Calculations on Hf on Si's site next to interstitial O in β-Si3N4 (P63/m) (net spin 0 μB at charge 0 and 1 μB at charge -1) with r²SCAN (remark: a lower electronic state was found; one charge is never the lowest (negative U); one vibration describes it poorly; such values missed their lab check) yield a Huang Rhys factor (charge 0, from the geometry of charge -1) of 47, an effective phonon energy (charge 0, along the 0/-1 configuration coordinate) of 39 meV, a Huang Rhys factor (charge -1, from the geometry of charge 0) of 63 and an effective phonon energy (charge -1, along the 0/-1 configuration coordinate) of 47 meV.

With transition-state theory on r2SCAN+rVV10, we obtain for the reaction GeH3Cl(g) → GeH3* + Cl* (dissociative adsorption) at the two atoms of one dimer (bare Ge and bare Ge) on Ge(001)-(2×1) with all other surface sites capped by H (lateral cell area of 2.56 nm²) (remark: this method missed its lab check on barriers) a log10 of the rate of crossing the barrier in s⁻¹ (from the gas at 1 Torr, per free site, 300 °C) of 2.6, a log10 of the rate of crossing the barrier in s⁻¹ (from the gas at 1 Torr, per free site, 400 °C) of 2.5, a log10 of the rate of crossing the barrier in s⁻¹ (from the gas at 1 Torr, per free site, 500 °C) of 2.4, a log10 of the rate constant of crossing the barrier in s⁻¹ (from the adsorbed state, 300 °C) of 8.4, a log10 of the rate constant of crossing the barrier in s⁻¹ (from the adsorbed state, 400 °C) of 9.0 and a log10 of the rate constant of crossing the barrier in s⁻¹ (from the adsorbed state, 500 °C) of 9.5.

Calculations on Hf(HF)(NH)F adsorbed on HfN(100) exposing both Hf and N atoms with optB88-vdW//rev-vdW-DF2 (remark: the same calculation in rev-vdW-DF2 missed its lab check; some starts fell apart, so it may be short-lived) yield a formation energy (against Hf(s), HF(g), NH3(g) and H2(g)) of -4.19 eV.

Calculations on dissolved Ir in WSi2 (I4/mmm) (rich limits set by the pure elements or spontaneous vacancies, ignoring other compounds) with r²SCAN (remark: not checked against measurements; may not be converged with the cell's size; this route is in doubt) yield an equilibrium activation energy of diffusion as an interstitial, from its most stable site (W-rich) of 6.93 eV and an equilibrium activation energy of diffusion as an interstitial, from its most stable site (Si-rich) of 7.87 eV.

Calculations on an O atom (bonded to 3 Ga; to 4 Ga without the defect; 2.82 Å from the defect) at an O vacancy holding one H (charge -1; as H on metal; the missing O was bonded to 3 Ga and 1 Zn; nearest metals Ga at 1.6 Å, Ga at 1.7 Å, Ga at 2.3 Å, Zn at 2.6 Å and Ga at 3.4 Å) in amorphous gallium-zinc oxide (5:1 Ga:Zn) with HSE06 on r2SCAN geometries (remark: such values missed their lab check; a learned potential made the glass; metals trap two of the electrons) yield a quadrupole coupling C_Q of ¹⁷O of -3.68 MHz.

Calculations on polar orthorhombic (Pca21) HfO2 with Lu on 6.25% of the cation sites and compensating vacancies on 1.56% of the O sites ((111) film at +2% biaxial strain, one quasi-random Hf30Lu2O63 cell, uniform polarization reversal with the polar and spacer layers swapping roles) with r²SCAN (remark: the same calculation in r2SCAN+rVV10 missed its lab check; another path to the same state is lower; real films switch at far lower fields) yield an intrinsic coercive field from the path's steepest slope (forward) of 12.0 MV/cm and an intrinsic coercive field from the path's steepest slope (backward) of 11.4 MV/cm.

Calculations on the band of the C-H stretch of CH bonded to two C and two W (mixed with the C-H stretch of CH bonded to two C and W; one mode per cell) at the reacting site after the step aniline → NHPh* + H* (aniline dissociates at a bond to H) on pristine W(110) (A_cell = 1.1 nm²) with rev-vdW-DF2 (remark: not checked against measurements; the product may have lower forms) yield an infrared intensity (per cell, field normal to the surface) of 0.1 km/mol.

Calculations on an O atom (neighbours Zn at 1.97 Å (which has 4 O), Zn at 2.00 Å (4 O), Zn at 2.05 Å (4 O), Zn at 2.16 Å (3 O); 2.59 Å from the defect) at an O vacancy with one H 2.1 Å away (charge -1; as H on metal; the missing O was bonded to 1 Ga and 2 Zn; the metals nearest to the vacant site are Ga at 1.5 Å, Zn at 1.6 Å, Zn at 1.9 Å, Ga at 3.3 Å and Zn at 3.4 Å) in amorphous In-Ga-Zn oxide (In:Ga:Zn = 1:1:4) with LAK on r2SCAN geometries (remark: such values missed their lab check; a learned potential made the glass; it may ionize in a larger cell; metals trap two of the electrons, and in HSE06 such forms are almost never as stable as charge +1) yield a quadrupole coupling C_Q of ¹⁷O of 3.10 MHz and a field-gradient asymmetry η of 0.85.

With r2SCAN+rVV10//rev-vdW-DF2, we obtain for Al(CH3)3* on Al-terminated Al3Ti(110) precovered by CH3CH(CH3)O* at 3.6 nm⁻² (lateral cell area: 1.4 nm²) (remark: a rough estimate, and no saddle) an energy to press the molecule through the layer, relative to the gas of 0.00 eV.

Calculations on diamond(100)-(2×1) whose dimer atoms each carry one H, with 3.0 HF adsorbed per nm² (A = 1.01 nm² per surface cell) with r2SCAN+rVV10 (remark: a rebuilt layer, which a real surface needn't reach; from a provisional projection) yield a mean H-F ICOHP (added H bonded to 1 F) of -9.21 eV and a mean H-F bond order ICOBI (added H bonded to 1 F) of 0.64.

Calculations on a C atom (bonded to 3 H and C; one of 3 alike) of intact adsorbed tBuOH on amorphous Al2O3 surface at a coverage of 7.2 OH per nm² (adsorbed at an areal density of 0.90/nm²) with PBEsol ΔSCF on r2SCAN+rVV10 geometries (remark: not checked against measurements; one small patch, and a learned potential made the glass; the surface is metastable, as it has a lower form) yield a core-level C 1s binding-energy shift (relative to C bonded to 3 H and C in gaseous tBuOH) of 0.17 eV.

Calculations on the bimolecular oxidative-addition reaction between IrH(CO)3(g) and CH3OH(g) producing IrH2(CH3O)(CO)3(g) with CCSD(T)//ωB97X-D3(BJ) (remark: the same calculation in ωB97M-V missed its lab check on transition metals' reaction enthalpies) yield a reaction enthalpy at 298 K of -2.0 kJ/mol.